Simulation summary

We ran optB86b-vdW on monoclinic Rb₂TeBr₄I₂ (C2/m) and found that its mean electron mass is 0.46 electron masses.
When tetragonal In₃CuCl₄ (I-42m) is calculated with hybrid DFT (HSE06), the mean electron mass is 0.83 electron masses.
We ran WC on trigonal Ca₃Se₂Te (P-3m1) and found that its mean electron mass is 0.38 electron masses.
We ran DFT (PBEsol) on tetragonal K₂Mg₂PAs (P4mm) and found that its mean electron mass is 0.17 electron masses.
We ran AM05 on triclinic Cs₂ScInI₄Br₂ (P-1) (remark: doubtful) and found that its mean electron mass is 2.81 electron masses.
We ran LAK on monoclinic Ba₄Mg₂Sb₃As (Cm) and found that its mean electron mass is 0.40 electron masses.
When triclinic CsRb₂K₃TeS₂Se₃ (P1) is calculated with HISS, the mean electron mass is 0.39 electron masses.
When monoclinic AgBS₂ (C2/c) is calculated with MS1, the mean electron mass is 0.81 electron masses.
We ran r2SCAN+D3(BJ) on trigonal RaBi₂O₆ (P-31m) and found that its mean electron mass is 0.41 electron masses.
We ran DFT (r2SCAN) on rhombohedral Sc₃Se₂SF₃ (R32) and found that its mean electron mass is 0.37 electron masses.
We ran SCAN+rVV10 on Cu2ZnBr4 (I-42m) and found that its mean electron mass is 0.26 electron masses.
When cubic ZnCdGa₄O₈ (F-43m) is calculated with DFT (PBEsol), the mean electron mass is 0.21 electron masses.